Computed values

r2SCAN + Landauer transport gives Ag at the Σ5(001) twist GB in fcc Rh (Rh-site substitution, solute areal density 2.77 nm⁻²) (remark: this method missed its lab check on pure metals' clean boundaries; may not be converged) a specific resistance added to the clean boundary's of 0.092 fΩ m², a specific resistance of 0.491 fΩ m², a mean electron reflection probability of 53.9 % and a Landauer conductance per area of 1.098 ×10¹⁵ S/m².
r2SCAN + Landauer transport gives the Σ3 (111) symmetric tilt grain boundary about the [1-10] axis in CsCl-type RuAl, with Zn substituting for Ru (solute coverage 3.24 atoms/nm²) (remark: this method missed its lab check on pure metals' clean boundaries; may not be converged) a specific resistance added to the clean boundary's of 0.59 fΩ m², a specific resistance of 2.09 fΩ m², a mean electron reflection probability of 74.4 % and a Landauer conductance per area of 0.3554 ×10¹⁵ S/m².
LAK + Landauer transport gives S at the (21-31) twin boundary in hcp Ru (interstitial, 1.07 solute atoms per nm²) (remark: the same calculation in r2SCAN missed its lab check on pure metals' clean boundaries; may not be converged) a specific resistance added to the clean boundary's of -0.014 fΩ m², a specific resistance of 0.764 fΩ m², a mean electron reflection probability of 53.7 % and a Landauer conductance per area of 0.7034 ×10¹⁵ S/m².
LAK + Landauer transport gives the tantalum-containing Σ = 3 (111)[1-10] symmetrical tilt (coherent twin) boundary in face-centred cubic Ir (Ir-site substitution, solute areal density 3.12 nm⁻²) (remark: the same calculation in r2SCAN missed its lab check on pure metals' clean boundaries; may not be converged) a specific resistance added to the clean boundary's of 0.227 fΩ m², a specific resistance of 0.327 fΩ m², a mean electron reflection probability of 37.7 % and a Landauer conductance per area of 1.155 ×10¹⁵ S/m².
LAK + Landauer transport predicts that a CsCl-type NiAl bicrystal with P-for-Al substitution at its Σ5 (210)[001] symmetric tilt boundary (solute coverage 2.73 atoms/nm²) (remark: the same calculation in r2SCAN missed its lab check on pure metals' clean boundaries; may not be converged) has a specific resistance added to the clean boundary's of 0.036 fΩ m², a specific resistance of 0.887 fΩ m², a mean electron reflection probability of 47.4 % and a Landauer conductance per area of 0.5336 ×10¹⁵ S/m².
PBEsol + Landauer transport predicts that Si in bcc W (at the Σ13 (431)[-111] STGB) (W-site substitution, solute areal density 3.91 nm⁻²) (remark: the same calculation in r2SCAN missed its lab check on pure metals' clean boundaries; the solute changed the boundary's structure; the functionals differ widely on the added resistance; may not be converged) has a specific resistance added to the clean boundary's of 0.050 fΩ m², a specific resistance of 1.37 fΩ m², a mean electron reflection probability of 55.4 % and a Landauer conductance per area of 0.4046 ×10¹⁵ S/m².
LAK + Landauer transport gives Ta solute at the Σ13(320)[001] symmetric tilt grain boundary of fcc Cu (Cu-site substitution, solute areal density 4.34 nm⁻²) (remark: the same calculation in r2SCAN missed its lab check on pure metals' clean boundaries; may not be converged) a specific resistance added to the clean boundary's of 0.739 fΩ m², a specific resistance of 0.859 fΩ m², a mean electron reflection probability of 50.0 % and a Landauer conductance per area of 0.5813 ×10¹⁵ S/m².
PBEsol + Landauer transport predicts that Mg-for-Cu substitution at the (211) twin boundary in θ-CuAl$_{2}$ (solute coverage 1.36 atoms/nm²) (remark: the same calculation in r2SCAN missed its lab check on pure metals' clean boundaries; may include another fault beside the boundary; a lower, rearranged form isn't counted; may not be converged) has a specific resistance added to the clean boundary's of 0.023 fΩ m², a specific resistance of 0.890 fΩ m², a mean electron reflection probability of 46.7 % and a Landauer conductance per area of 0.5252 ×10¹⁵ S/m².